Calculated properties

monoclinic ZrO₂, Sc–Nb complex (Sc_Zr–Nb_Zr), charge -1, spin 1/2, about C1 symmetry, nucleus: Zr with 7 O at 2.06 to 2.27 Å, 3.32 Å from the atom with the most spin | DFT-HSE06 (remark: hardly checked against measurements for such a metal; the isotropic part is numerically unsure by about 3 MHz; the isotropic part lacks core polarization) | smallest-magnitude principal value of the ⁹¹Zr hyperfine tensor: -3.76 MHz | A(⁹¹Zr) principal value (middle in magnitude): -4.13 MHz | A(⁹¹Zr) principal value (largest in magnitude): -5.10 MHz
HfZrO4 (Pc), Zn on Hf's site, polar orthorhombic phase, Hf and Zr in alternate (001) planes, charge -1, spin 1/2, about C1 symmetry, nucleus: Zr with 7 O at 2.01 to 2.28 Å, 2.28 Å from the atom with the most spin | DFT-HSE06 (remark: this charge is never the stable one; the isotropic part is numerically unsure by about 3 MHz; the isotropic part lacks core polarization) | smallest-magnitude principal value of the ⁹¹Zr hyperfine tensor: 8.57 MHz | A(⁹¹Zr) principal value (middle in magnitude): 8.86 MHz | A(⁹¹Zr) principal value (largest in magnitude): 9.31 MHz